DFT results

Q: What does GGA-PBEsol give for the (11-20) surface of Ta2Mo2CN [P-3m1] (9.3 Å film)?
A: The density of states within about 0.2 eV of the Fermi level is 0.655 states/eV per atom.

Task: estimate the LAK result for an arsenic dopant on a silicon site (AsSi) (site 1 of 7) in SnGe4Si7 [P3m1] (1 out of 28).
Answer: theoretical gap between filled and empty levels 0.000 eV